Simulation summary

Compound  Space group  Method  Result
ZrIrBi  F-43m  r2SCAN  mean net atomic charge of Zr from Bader analysis 1.68 e; mean net atomic charge of Ir from Bader analysis -1.67 e; mean net atomic charge of Bi from Bader analysis -0.01 e
Ba5Co5O13F  Cc  r²SCAN+U  mean net atomic charge of Ba from Bader analysis 1.62 e; mean net atomic charge of Co from Bader analysis 1.65 e; mean net atomic charge of O from Bader analysis -1.19 e; mean net atomic charge of F from Bader analysis -0.87 e
LaMgZn17  R3m  r2SCAN  mean net atomic charge of La from Bader analysis 1.34 e; mean net atomic charge of Mg from Bader analysis 1.57 e; mean net atomic charge of Zn from Bader analysis -0.17 e
Hf3Zr3TaN8  R-3m  r2SCAN  mean net atomic charge of Hf from Bader analysis 2.21 e; mean net atomic charge of Zr from Bader analysis 2.03 e; mean net atomic charge of Ta from Bader analysis 2.34 e; mean net atomic charge of N from Bader analysis -1.88 e
CrFeSi2  P21  r2SCAN  mean net atomic charge of Cr from Bader analysis 0.50 e; mean net atomic charge of Fe from Bader analysis -0.27 e; mean net atomic charge of Si from Bader analysis -0.11 e
LaMg3Zn  P21/m  r2SCAN  mean net atomic charge of La from Bader analysis 1.08 e; mean net atomic charge of Mg from Bader analysis 0.47 e; mean net atomic charge of Zn from Bader analysis -2.49 e
WPt9Al2  P4/mmm  r2SCAN  mean net atomic charge of W from Bader analysis 1.44 e; mean net atomic charge of Pt from Bader analysis -0.63 e; mean net atomic charge of Al from Bader analysis 2.11 e
half-Heusler NbIrSn  -  r2SCAN  mean net atomic charge of Nb from Bader analysis 1.41 e; mean net atomic charge of Ir from Bader analysis -1.78 e; mean net atomic charge of Sn from Bader analysis 0.38 e
Ca5Mg3  P4/mmm  r2SCAN  mean net atomic charge of Ca from Bader analysis 1.10 e; mean net atomic charge of Mg from Bader analysis -1.84 e
MoZnGa2  I4/mmm  r2SCAN  mean net atomic charge of Mo from Bader analysis 0.14 e; mean net atomic charge of Zn from Bader analysis -0.02 e; mean net atomic charge of Ga from Bader analysis -0.06 e
CePaTe4  Imm2  r²SCAN+rVV10  mean net atomic charge of Ce from Bader analysis 1.59 e; mean net atomic charge of Pa from Bader analysis 1.80 e; mean net atomic charge of Te from Bader analysis -0.85 e
strontium magnesium fluoride (SrMgF4)  I41/a  r2SCAN  mean net atomic charge of Sr from Bader analysis 1.73 e; mean net atomic charge of Mg from Bader analysis 1.79 e; mean net atomic charge of F from Bader analysis -0.88 e